Simulation summary

Crystal, Symmetry, Theory, Remark, Result
GeOSe, P2_1/c, r²SCAN+rVV10, -, elastic constant (C46) 0.1 GPa
Cs2Ac2PaS6, C2/m, r²SCAN+rVV10, -, energy of formation -2.10 eV/atom
rubidium fluorosilicate, Fm-3m, r²SCAN, -, mean Bader basin volume (Rb) 25.0 Å³; mean Bader basin volume (Si) 2.3 Å³; mean Bader basin volume (F) 15.1 Å³
Mg12PdIn3, P4/mmm, r²SCAN, -, unscreened plasma energy of free electrons 6.39 eV; least unscreened plasma energy over polarisations 5.89 eV; lowest plasmon 11.62 eV; plasmonic quality −ε1/ε2 at 633 nm 1.9; sunlight absorbed by an opaque piece 17 %; daylight through a 10 nm film 22 %
Co2Ni, Cmcm, r²SCAN, -, energy of formation -0.01 eV/atom
BaSr3Cu8(BO3)8, P222, r²SCAN, -, nearest neighbours (B–O) 1.36 Å; nearest neighbours (Cu–O) 1.92 Å; nearest neighbours (Sr–O) 2.60 Å; nearest neighbours (Ba–O) 2.73 Å
LiSrAgGeS4, I-4, r²SCAN, -, energy above hull 1 meV/atom; cohesive energy 3.90 eV/atom; density 3.85 g/cm³
BaAg2SnSe2S2, C2, r²SCAN+rVV10, -, volume 26.3 Å³/atom
pyrite-type CdS2, Pa-3, r²SCAN, -, volume 21.3 Å³/atom
YRh3Si2, P6/mmm, r²SCAN, -, energy of formation -1.08 eV/atom
NiCu, Pnma, r²SCAN, -, resistivity times mean free path along worst axis 10.7 ×10⁻¹⁶ Ω m²; spin polarisation of current 73 %
W3Mo4, I4/mmm, r²SCAN, "metallic, and in good metals electrons carry most of the heat", electronic thermal conductivity by Wiedemann Franz at 300 K 110 W/(m K); bulk over shear modulus 2.07; longitudinal sound speed 5.85 km/s; transverse sound speed 3.17 km/s; mean sound speed 3.54 km/s; Debye temperature 420 K; minimum lattice thermal conductivity 1.1 W/(m K)